formula  case  functional  remark  result
H* on a-SiO2, OH density 4.1 nm⁻²  at an adsorbate coverage of 0.69 per square nanometre  HSE06-D3//r²SCAN+rVV10  the same calculation in r2SCAN+rVV10 missed its lab check; one small patch, and a learned potential made the glass; the surface is metastable, as it has a lower form  adsorption energy (negative if bound) -0.06 eV; ΔE_ads relative to ½ H2(g) 2.20 eV
Ag dopant at the coincidence-site-lattice interface between Cu(111) and two stacked graphene sheets  one solute atom per 0.66 nm², matched at 12:13 surface cells, rotated by 16.1°, graphene strained by -1.5% and -1.5%  rev-vdW-DF2  not checked against measurements; an idealized interface, with no sites tried inside the graphene  solute binding energy at the most stable site relative to a substitutional site in bulk Cu, negative if bound -0.46 eV